Computed values

Task: estimate the r2SCAN meta-GGA result for LaIr5 on a Si(100) substrate.
Answer: γ_int -1.35 J/m^2

Task: estimate the r2SCAN+rVV10 result for P63/mmc Ru(10-11) on Pm-3m LaSn3(110).
Answer: work per unit area to separate the interface into two free surfaces 3.14 J/m^2, shortest distance across the interface 2.60 Å and work function difference (Ru minus LaSn3) 0.72 eV

Q: What does r2SCAN with HSE06 band edges give for OsO2 on 4H-SiC(000-1) (remark: this method failed its lab check)?
A: The ΦBn is 0.68 eV and the ΦBp is 2.45 eV.

Q: What does r2SCAN with HSE06 band edges give for Nb3Te on a SiGe(110) substrate (remark: this method failed its lab check)?
A: The ΦBn is 0.63 eV and the ΦBp is 0.41 eV.

Task: estimate the r2SCAN+rVV10 result for GaSb(110)/Si2CN4(100).
Answer: work per unit area to separate the interface into two free surfaces 0.81 J/m^2, shortest distance across the interface 1.93 Å and potential step due to the interface dipole -1.15 eV

Q: What does HSE06 with spin–orbit coupling give for the In0.875Ga0.125As0.4375Sb0.5625/Ga0.0625Al0.9375Sb heterojunction, coherently strained to (001)-oriented InAs0.5Sb0.5 (remark: a layer has next to no gap)?
A: The conduction band offset of Ga0.0625Al0.9375Sb with respect to In0.875Ga0.125As0.4375Sb0.5625 is 1.035 eV, the valence band offset of In0.875Ga0.125As0.4375Sb0.5625 with respect to Ga0.0625Al0.9375Sb is 0.147 eV, the calculated energy gap of In0.875Ga0.125As0.4375Sb0.5625 is 0.030 eV and the calculated energy gap of Ga0.0625Al0.9375Sb is 1.211 eV.

Task: estimate the r2SCAN with hybrid band edges result for amorphous Ta0.9Si0.1O2.45 on Ge (remark: a learned potential made the glass; this method failed its lab check).
Answer: conduction band offset of Ta0.9Si0.1O2.45 with respect to Ge 1.651 eV and valence band offset of Ge with respect to Ta0.9Si0.1O2.45 3.52 eV

Task: estimate the r2SCAN+rVV10 with HSE06 band edges result for Hf2Ge(211) on top of AlNbO4(001) (remark: this method failed a lab check: a barrier's change between two metals on one substrate).
Answer: ΦBn 0.43 eV and ΦBp 4.69 eV